DFT results

At the r²SCAN+rVV10 level, MnCp2 adsorbed on α-cristobalite SiO2(101) with 4.9 single silanols per nm² (coverage 0.61 per nm², intact) shows a shortest Mn-O bond length between adsorbate and surface of 2.61 angstrom, a largest Δd(Mn-C) on adsorption of 0.140 angstrom and a largest change in C-C bond length on adsorption of -0.012 angstrom.